First-principles data

Within harmonic transition-state theory on rev-vdW-DF2, the surface reaction AlH3F* + TiF3* → TiHF3* + AlH2F* on the Al-terminated γ-TiAl(110) surface (remark: this method missed its lab check on barriers; a bond is so stretched that an adsorbate may be little more than its pieces; the barrier may be far too high, as the path may not begin at the reactant's lowest pose; the path may not begin at the reactant's pose) is found to have a log10 of the forward rate coefficient in s⁻¹ per surface site at 200 °C, for unit coverages of the reactants of 5.7, a log10 of the forward rate coefficient in s⁻¹ per surface site at 300 °C, for unit coverages of the reactants of 6.9, a log10 of the forward rate coefficient in s⁻¹ per surface site at 400 °C, for unit coverages of the reactants of 7.7 and a log10 kb (s⁻¹ per site, unit coverages) at 300 °C of 5.0.